Computed values

## AgNiTi4 [P4/mmm]
HSE results
remark: without LO-TO splitting
highest-frequency Γ mode without LO–TO splitting: 326 cm^-1

## PtPdSb [F-43m]
GGA-PBEsol results
lowest zone-center optical phonon frequency (negative if imaginary): 134.6 cm^-1

## ordered Ta1.5Nb0.5Ni [Fmm2]
r2SCAN+rVV10 results
DOS near EF (about ±0.2 eV): 0.920 states/eV per atom

## Ga4MgAs4Se [R3m], in the unit cell of MgAl4As4Se
HSE results
mean nearest-neighbor separation: 2.469 Å
average Ga-site bond length (4 nearest neighbors): 2.465 Å